## CaSr₂F₆ (Immm), +3.6% (001) biaxial strain, out-of-plane dimension fixed
PBEsol results
static dielectric constant ε0: 11.0

## InScYN₃ (I4mm), -1% (100) biaxial strain
r2SCAN results
cell parameter along the c axis: 13.91 Å
mass per unit volume: 6.289 g/cm³
mean nearest-neighbour (NN) spacing: 2.254 Å
minimum first-shell coordination distance d_min of N: 2.222 Å
longest N bond length in the first coordination shell: 2.476 Å
ε⊥ (normal to the (100) plane): 0.570 %

## NaAsF6 (R-3)
PBE results
lowest optical phonon frequency at Γ (imaginary shown as negative): 53.15 1/cm
relative permittivity εr (electronic contribution, averaged over directions): 1.840
zero-frequency electronic refractive index (directional average): 1.356
double refraction (ne − no): 0.000

## Zr₂NbCN₂ (I4mm)
PBE results
D(E) averaged from about 0.2 eV below to about 0.2 eV above EF: 0.315 states/eV per atom
Drude ħω_p (rms average over x, y and z): 6.406 eV
in-plane Drude plasma frequency: 7.404 eV
free-carrier plasma energy in the c direction: 3.667 eV
ρ0λ averaged over transport directions: 9.185 10⁻¹⁶ Ω m²
ρλ perpendicular to the c-axis: 7.075 10⁻¹⁶ Ω m²